Simulation summary

gas-phase reaction WCl5 + SiH(OSiH3)3 → WHCl4 + SiCl(OSiH3)3, second reactant: a molecular model of a hydride; surface modeled: silica by CCSD(T)//ωB97X-D3(BJ) (remark: not checked against measurements; strong spin-orbit coupling is left out) → reaction enthalpy at 298 K -20.8 kJ/mol
gas-phase reaction AlH(CH3)F → Al(CH3) + HF by optB88-vdW//PBE0-D3(BJ) (remark: not checked against measurements) → reaction enthalpy at 298 K 297.3 kJ/mol
the gas-phase reaction RuF3 + NH3 → RuF2(NH2) + HF by CCSD(T)//PBE0-D3(BJ) (remark: not checked against measurements; a ground state's spin is unsure; the program warned about an electronic state) → reaction enthalpy at 298 K 20.8 kJ/mol
gas-phase ligand exchange Ti(N(CH3)2)4 + Al(CH3)3 → Ti(N(CH3)2)3(CH3) + Al(N(CH3)2)(CH3)2 by r2SCAN-D4//ωB97X-D3(BJ) (remark: not checked against measurements) → reaction enthalpy at 298 K 7.8 kJ/mol
gas-phase reaction SiMe3(OMe) → SiHMe3 + HCHO by CCSD(T)//PBE0-D3(BJ) (remark: not checked against measurements) → reaction enthalpy at 298 K 188.8 kJ/mol
the gas-phase reaction Al(acac)(CH3)2 → Al(CH3)2 + acac, acac: acetylacetonate by PBE0-D3(BJ) (remark: not checked against measurements) → reaction enthalpy at 298 K 557.8 kJ/mol, reaction entropy at 298 K and 1 bar 213 J/(mol K)
gas-phase reaction Ir(thd)(CO)2 + H2 → IrH(CO)2 + Hthd, thd: 2,2,6,6-tetramethyl-3,5-heptanedionato by PBE0-D3(BJ) (remark: not checked against measurements) → reaction enthalpy at 298 K 176.1 kJ/mol, reaction entropy at 298 K and 1 bar 94 J/(mol K)
the gas-phase reaction WO2I2 → WO2I + I by r2SCAN-D4//PBE0-D3(BJ) (remark: not checked against measurements) → reaction enthalpy at 298 K 315.9 kJ/mol
the gas-phase reaction Mo(OtBu)4 → Mo(OH)(OtBu)3 + Me2C=CH2 by ωB97M(2)//PBE0-D3(BJ) (remark: not checked against measurements; a ground state's spin is unsure) → reaction enthalpy at 298 K 85.1 kJ/mol
SiH<sub>3</sub> + HI abstraction channel of the gas-phase H + SiH<sub>3</sub>I reaction by PW6B95-D3(BJ)//ωB97X-D3(BJ) → reaction enthalpy at 298 K 14.6 kJ/mol
the gas-phase ligand exchange Zn(C2H5)2 + BH3 → ZnH(C2H5) + BH2CH2CH3 by r2SCAN-D4//ωB97X-D3(BJ) (remark: not checked against measurements) → reaction enthalpy at 298 K -42.8 kJ/mol
the gas-phase abstraction IrCl(CO)3 + H → Ir(CO)3 + HCl by PBE0-D3(BJ)//ωB97X-D3(BJ) (remark: the same calculation in ωB97M-V missed its lab check on transition metals' reaction enthalpies; strong spin-orbit coupling is left out) → reaction enthalpy at 298 K -43.2 kJ/mol
insertion Al(CH<sub>3</sub>)<sub>2</sub>Cl(g) + SiF<sub>2</sub>(g) → Al(SiF<sub>2</sub>CH<sub>3</sub>)(CH<sub>3</sub>)Cl(g) by PBE0-D3(BJ)//ωB97X-D3(BJ) → reaction enthalpy at 298 K -145.9 kJ/mol
gas-phase reaction Ta(N(CH3)2)5 → Ta(CH3NCH2)(N(CH3)2)3 + HN(CH3)2 by rev-vdW-DF2//PBE0-D3(BJ) (remark: not checked against measurements) → reaction enthalpy at 298 K 97.2 kJ/mol
gas-phase reaction In(nPr)Cl2 → InHCl2 + propene by CCSD(T)//PBE0-D3(BJ) (remark: not checked against measurements) → reaction enthalpy at 298 K 108.6 kJ/mol
gas-phase reaction AlBr3 + NH3 → AlBr2(NH2) + HBr by PBE0-D3(BJ) (remark: not checked against measurements) → reaction enthalpy at 298 K 55.5 kJ/mol, reaction entropy at 298 K and 1 bar 6 J/(mol K)